Calculated properties

Na2U3Po6 in #12; r2SCAN+rVV10; N_6d(E_F) of U in states/(eV·U atom) 0.19; N_5f(E_F) of U in states/(eV·U atom) 1.18; N_6p(E_F) of Po in states/(eV·Po atom) 0.18